Simulation summary

Crystal	Symmetry	System	Functional	Remark	Mean atomic volume [Å³ per atom]
CeCuAl₃	Fmm2	-	r2SCAN	doubtful	19.0
RuGaGe	F-43m	-	PBEsol	-	16.6
Al₂ZrN₂	C2/m	-	rVV10	-	12.0
CsKPtH₂	R3m	-	LDA	-	25.9
ilmenite-type MnNiO₃	-	-2% biaxial strain in the (0001) plane	HSE06	-	9.2
Ta3In	P4/mmm	-1.2% biaxial strain in the (100) plane	rev-vdW-DF2	-	18.6
YMgPd6	P4/mmm	-	LDA	-	15.4
Sc₅SbAs₄	Immm	-	SevenNet-0 (machine-learned potential)	-	21.8
LaLi₅F₈	I4̄m2	-	PET-MAD-S 1.6 (machine-learned potential)	-	11.0
Cu₂Te₂S	C2/m	-	PBEsol	-	21.9
Cd₃SnSe₄	Pm3̄m	-	LAK	-	25.4
ScIr3B2	P6/mmm	-	HSE03	-	12.7